First-principles data

| Crystal | Theory | Log10 of the forward rate constant in s⁻¹ (200 °C) | Log10 of the forward rate constant in s⁻¹ (300 °C) | Log10 of the forward rate constant in s⁻¹ (400 °C) | Log10 of the backward rate constant in s⁻¹ (300 °C, per site at unit coverages) |
|---|---|---|---|---|---|
| dissociation step *CH2C(C)C(C)CO → *CH2C(C)CC + *CO on the (0001) facet of Ru | harmonic transition-state theory on RPBE//rev-vdW-DF2 | 6.3 | 7.5 | 8.4 | 0.5 |